compound  space group  system  method  remark  result  expt.
Pd<sub>3</sub>Zn(0001) surface  P6<sub>3</sub>/mmc, no. 194  4.5 Å film  DFT-PBE  -  average nearest-neighbor distance 2.683 angstrom; extent of the slab's atomic coordinates along the surface normal 2.264 angstrom; minimum distance between any two atoms 2.683 angstrom  -
CdO  Fm-3m  neutral Cu interstitial, 32-atom cell, Cd-rich  DFT-PBE  doubtful  formation energy E<sub>f</sub> 2.4 eV  -
hexagonal GeSb<sub>4</sub>Te<sub>7</sub>  -  P-on-Te substitution (site 1 of 4), 1 in 28  DFT (r2SCAN)  -  computed largest energy gap near the Fermi level 0.255 eV; computed occupied-unoccupied gap 0.000 eV  GeSb4Te7 (amorphous): optical gap 0.5 eV (film, optical transmission)
KFeCl3  Pnma  (001) surface, 21.3 Å film  DFT-PBEsol  -  average nearest-neighbor distance 2.539 angstrom; extent of the slab's atomic coordinates along the surface normal 19.99 angstrom; minimum distance between any two atoms 2.315 angstrom  -